Simulation summary

When a dilute W solute in rock-salt zirconium nitride is calculated with DFT (r2SCAN), the W solution enthalpy is 1.34 eV, the enthalpy of solution of W at saturation is 1.34 eV and the W impurity relaxation volume Ω_rel is -4.4 Å^3. When a dilute W solute in Hf2Nb2Rh (space group No. 139) is calculated with DFT (r2SCAN), the W solution enthalpy is -0.12 eV, the enthalpy of solution of W at saturation is 0.12 eV and the W impurity relaxation volume Ω_rel is -2.9 Å^3. We ran DFT (r2SCAN) on a dilute W solute in YHf3N4 (space group No. 194) and found that its W solution enthalpy is 2.13 eV, its enthalpy of solution of W at saturation is 2.13 eV and its W impurity relaxation volume Ω_rel is -2.3 Å^3. We ran DFT (r2SCAN) on a dilute W solute in gamma-Nb4N3 (space group I4/mmm) and found that its W solution enthalpy is 1.00 eV, its enthalpy of solution of W at saturation is 1.00 eV and its W impurity relaxation volume Ω_rel is -2.1 Å^3. When a dilute W solute in Hf3ZrN (space group Cm) is calculated with DFT (LDA), the W solution enthalpy is 1.18 eV, the enthalpy of solution of W at saturation is 1.40 eV and the W impurity relaxation volume Ω_rel is -7.7 Å^3.